DFT results

* Pd6Sb2Si (P31m, #157), antimony-site bismuth, on 1 of 12 sublattice sites: PBEsol density of states N(E) averaged over approximately E_F ± 0.4 eV 0.326 states/eV per atom
* CaIrSn (P31m, #157), neutral vacant tin site, 27-atom supercell, elemental reference states: AM05 (remark: doubtful: it includes the strain energy of another functional's geometry) ΔE_f 2.75 eV
* Al2BaMgSi (Imm2, #44), (010) facet, d_slab = 9.2 Å: HSE06 E_vac − E_F 3.29 eV
* scheelite-type O4SiZr, zirconium-site gold, x_Au = 12.5%: r2SCAN net μ_spin per cell 1 μB, largest on-site spin moment 0.405 μB
* RaAgSF (P4/nmm): HISS+SOC calculated band gap 2.67 eV
* Ba2PtSi (R3m, #160), (11-20) facet, d_slab = 4.3 Å: HSE06 (remark: doubtful) density of states N(E) averaged over approximately E_F ± 0.2 eV 0.657 states/eV per atom
* stannite CuInS4Zn2: LDA (remark: doubtful: it includes the strain energy of another functional's geometry) ΔE_f -0.73 eV/atom
* Pt5Rh4, (110)-cut slab, film thickness ~12 Å, {100}-oriented with respect to the parent cubic axes, Pd in place of the outermost Pt: PBEsol E_vac − E_F 5.18 eV
* Cu2ZnGeTe4 (I-4), S substituting for Te, 1 in 16: HSE06 (remark: doubtful) calculated max. energy gap near E_F 0.598 eV
* CaCoGe2Pd (I-4m2, #119), neutral vacant cobalt site, 25-atom supercell, elemental reference states: HSE06 (remark: doubtful: it includes the strain energy of another functional's geometry) ΔE_f 1.18 eV
* ordered CaBr1.5Cl0.5 (Pm, #6), calcium-site bismuth (next to 5 Br and 1 Cl), on 1 of 8 sublattice sites: r2SCAN ΔE_sub 6.08 eV
* Pt3S3Se5Sn (Pm, #6), neutral vacant sulfur site (next to 1 Pt and 2 Sn), 24-atom supercell, elemental reference states: r²SCAN+D3(BJ) ΔE_f 1.84 eV